Calculations on an O atom (neighbours Ga at 1.80 Å (which has 4 O), Zn at 1.88 Å (4 O), Zn at 1.95 Å (5 O)) in reduced-density amorphous InGaZnO$_{4}$ (ρ = 5.53 g cm⁻³) (defect-free, quenched sample 5, 1 eV broadening, energy scale calibrated to ZnO's measured peak) with r²SCAN with a full core hole (remark: such values missed their lab check; a learned potential made the glass) yield a leading-edge position of the O K-edge XAS at σ$_{abs}$ = 0.25 Mb of 532.16 eV, an E$_{centroid}$ (O K-edge XAS, 528–548 eV) of 538.56 eV, an O K-edge XANES peak energy (peak 1 of 2) of 534.5 eV and an O K-edge absorption peak energy (2nd of 2 peaks) of 538.6 eV.

Calculations on an O atom (of a hydroxyl; neighbours Ga at 1.83 Å (which has 4 O), In at 2.18 Å (5 O); H at 0.986 Å; 0.99 Å from the defect) at interstitial H (charge +1; as a hydroxyl; nearest metals Ga at 2.3 Å, Ga at 2.5 Å, Zn at 2.6 Å, In at 2.7 Å and Zn at 3.2 Å) in a-In–Ga–Zn–O with cation ratio In:Ga:Zn = 2:2:1 (1 eV broadening, energy scale calibrated to ZnO's measured peak) with LAK with a full core hole on r²SCAN geometries (remark: such values missed their lab check; a learned potential made the glass) yield a leading-edge position of the O K-edge XAS at σ$_{abs}$ = 0.25 Mb of 533.59 eV, an E$_{centroid}$ (O K-edge XAS, 528–548 eV) of 539.60 eV and an O K-edge absorption peak energy (single peak) of 539.3 eV.

Calculations on an O atom (neighbours Ga at 1.82 Å (which has 4 O), Zn at 1.99 Å (4 O), Zn at 2.04 Å (5 O), Zn at 2.23 Å (5 O)) in a-In–Ga–Zn–O with cation ratio In:Ga:Zn = 2:1:3 (defect-free, quenched sample 5, 1 eV broadening, energy scale calibrated to ZnO's measured peak) with r²SCAN with half a core hole (remark: such values missed their lab check; a learned potential made the glass) yield a leading-edge position of the O K-edge XAS at σ$_{abs}$ = 0.25 Mb of 532.54 eV, an E$_{centroid}$ (O K-edge XAS, 528–548 eV) of 538.76 eV, an O K-edge XANES peak energy (peak 1 of 3) of 535.0 eV, an O K-edge absorption peak energy (2nd of 3 peaks) of 536.9 eV and an O K-edge XAS peak energy E$_{peak}$ (3rd of 3) of 545.0 eV.

With LAK with a full core hole on r²SCAN geometries, we obtain for an O atom (neighbours Zn at 1.96 Å (which has 4 O), In at 2.11 Å (5 O), In at 2.23 Å (6 O), In at 2.46 Å (5 O); 2.14 Å from the defect) at an O vacancy (charge +2; the missing O was bonded to 2 In and 1 Ga; nearest metals In at 1.7 Å, Ga at 2.1 Å, In at 2.5 Å, Ga at 2.8 Å and Zn at 3.0 Å) in amorphous In-Ga-Zn oxide (In:Ga:Zn = 2:3:1) (1 eV broadening, energy scale calibrated to ZnO's measured peak) (remark: such values missed their lab check; a learned potential made the glass; includes a lasting rearrangement of the glass) a leading-edge position of the O K-edge XAS at σ$_{abs}$ = 0.25 Mb of 531.36 eV, an E$_{centroid}$ (O K-edge XAS, 528–548 eV) of 538.09 eV, an O K-edge XANES peak energy (peak 1 of 2) of 532.5 eV and an O K-edge absorption peak energy (2nd of 2 peaks) of 538.3 eV.

Calculations on an O atom (neighbours Ga at 1.84 Å (which has 5 O), Ga at 1.85 Å (4 O), Ga at 1.94 Å (5 O), Ga at 2.30 Å (5 O)) in amorphous ternary oxide containing gallium and zinc in a mole ratio of 5 to 1 (defect-free, quenched sample 2, 1 eV broadening, energy scale calibrated to ZnO's measured peak) with LAK with a full core hole on r²SCAN geometries (remark: such values missed their lab check; a learned potential made the glass) yield a leading-edge position of the O K-edge XAS at σ$_{abs}$ = 0.25 Mb of 533.07 eV, an E$_{centroid}$ (O K-edge XAS, 528–548 eV) of 539.68 eV, an O K-edge XANES peak energy (peak 1 of 3) of 534.8 eV, an O K-edge absorption peak energy (2nd of 3 peaks) of 539.5 eV and an O K-edge XAS peak energy E$_{peak}$ (3rd of 3) of 545.9 eV.